Simulation summary

According to PBEsol, Ag3MnF7(010) in No. 8 (10.6 Å film) has a surface energy σ of 0.29 J/m^2.
According to r2SCAN+rVV10+SOC, SrMgZn(101) in No. 129 (7.9 Å film) has a surface energy σ of 0.85 J/m^2.
At the HISS level, Hf2VS4Te2 in No. 12 shows a calculated bandgap of 0.00 eV.
According to r²SCAN, Au substituting for Ni in Ni2VPO7 in Cm (1 in 6) has a calculated HOMO-LUMO gap of 0.606 eV.
At the HISS+SOC level, RaAgSF(100) in No. 129 (8.6 Å film) shows a calculated bandgap of 2.81 eV.
According to r²SCAN, Nb3Mo2CrC5N in Cm (remark: not the ground state; doubtful: it includes the strain energy of another functional's geometry) has a mixing energy relative to Nb3Mo2CrN6 and Nb3Mo2CrC6 in the C2/m structure of -24.02 meV/atom.
At the HSEsol level, a neutral vacant Ga site (VGa) (site 5 of 5) in Y2PdGa7 in No. 115 (30-atom cell) shows a density of states N(E) averaged over approximately EF ± 0.4 eV of 0.272 states/eV per atom.
At the r²SCAN level, a neutral vacant N site (VN) in HgZnC4N4S4 in No. 1 (28-atom cell, from the pure elements) shows a formation energy E_f of 2.67 eV.
According to PBEsol, the (11-20) surface of Ti4N3 in R-3m (4.5 Å film) has a vacuum work function of 3.23 eV.
At the HSE06 level, IrRh2In4(10-11) in No. 166 (11.5 Å film) shows a calculated bandgap of 0.00 eV.
At the r²SCAN level, the (010) surface of CaPtPdGa5 in Imm2 (11.0 Å film) shows a density of states N(E) averaged over approximately EF ± 0.2 eV of 0.429 states/eV per atom.
At the r2SCANh level, Ca2ZnNSb in No. 11 shows a calculated bandgap of 1.01 eV.
At the r2SCAN+D3(BJ) level, W4SnS10 in No. 8 shows a formation energy of -0.76 eV/atom.
At the r²SCAN level, LaRhGe(110) in No. 109 (4.6 Å film) shows an average distance from each atom to its closest neighbor of 2.508 Å, a film thickness (nucleus to nucleus) of 3.140 Å and a min. internuclear distance of 2.386 Å.
According to r²SCAN, W substituting for Hf in Hf2MoPt in P4/mmm (1 in 16) has a density of states N(E) averaged over approximately EF ± 0.4 eV of 0.601 states/eV per atom.
At the PET-OMAD-S (machine-learned potential) level, TlSe-type InGaSe2 shows a V/N of 24.7 Å³ per atom.